DFT results

formula  space group  system  method  result
HfTiV2O8  Cmm2  +2.4% uniaxial strain along [100]  MACE-MPA-0 (machine-learned potential)  strain energy 4.836 meV/atom; uniaxial stress (tension positive) 5.867 GPa
SbVC2  -  nanosheet, under an in-plane biaxial strain of +2.4%  PET-MAD-S 1.6 (machine-learned potential)  strain energy 19.71 meV/atom; mean in-plane 2D stress (positive = tensile) 5.176 N/m
beta-tridymite SiO2  P63/mmc  -0.8% uniaxial strain along [0001]  non-SCC DFTB (tight binding)  strain energy 0.694 meV/atom; uniaxial stress (tension positive) -1.703 GPa
Mn6PtNiN2  P4/mmm  -1.2% biaxial strain in the (001) plane  PET-OMat-S (machine-learned potential)  strain energy 2.183 meV/atom; average in-plane normal stress (+ tensile, − compressive) -2.623 GPa